| formula | symmetry | system | functional | vacuum work function [eV] |
|---|---|---|---|---|
| CoPt | Pmma | (001) face, film thickness 9.1 Å | AM05 | 5.30 |
| tetragonal SrSi2 | - | (110) face, film thickness 4.7 Å | PBEsol | 3.04 |